DFT results

Formula; Case; Theory; Remark; Result
TiO2:Sb (rutile, 4 Sb_Ti and 1 V_Ti in 12 formula units); lowest arrangement found, stress-free, space group Pmm2, the ideal rutile cell's axes a ≤ b, single domain at 0 K and fixed strain; DFT-LDA; "the same calculation in r2SCAN+rVV10 missed its lab check; the rutile cell can't hold a distortion that may lower it; functionals disagree over twofold along one direction; the cell is polar, so this may be a frozen ferroelectric's response; undoped rutile TiO2 comes out much too soft"; "average static permittivity ⟨ε_s⟩ 79.9; ε_a(0) 80.9; static ε_r along b 80.9; static ε_r along c 77.7"
rutile TiO2 supercell of 8 formula units with 1 Ti replaced by Zn and another 1 Zn added interstitially; lowest-energy arrangement identified, zero stress, space group Cm (No. 8), axes of the ideal rutile cell with a ≤ b; DFT-LDA; "not checked against measurements; functionals give different forms of the rutile cell; functionals disagree on whether it's polar; the relaxation didn't fully converge; undoped rutile TiO2 comes out much too soft; includes local shifts around the defects"; "polar displacement parallel to a averaged over titanium sites 0.062 Å; avg. Ti polar shift ∥ b 0.077 Å; average Ti polar off-centering along c 0.000 Å; ionic polarization calculated from formal charges 12.0 μC/cm²"